Calculated properties

DFT (PBEsol) predicts that Sc5AsSe4 (Immm, orthorhombic) has an electronic density of states near the Fermi level (within about 0.4 eV) of 0.534 states/eV per atom.
vdW-DF3-opt2 gives Mo incorporated on the Ti sublattice in TiNi2ZnAl4 (I4/mmm, tetragonal) (site fraction 1/4) an electronic density of states near the Fermi level (within about 0.4 eV) of 0.352 states/eV per atom.
HISS predicts that a neutral Cu vacancy (next to 10 Cu and 2 Ni) in Ni2Cu7 (P-31m) (27-atom cell) has an electronic density of states near the Fermi level (within about 0.4 eV) of 0.292 states/eV per atom.
DFT (PBEsol) predicts that Cl incorporated on the I sublattice (3-fold site) in Rb2NbBr2I4 (C2/m, monoclinic) (site fraction 1/16) has an electronic density of states near the Fermi level (within about 0.4 eV) of 0.739 states/eV per atom.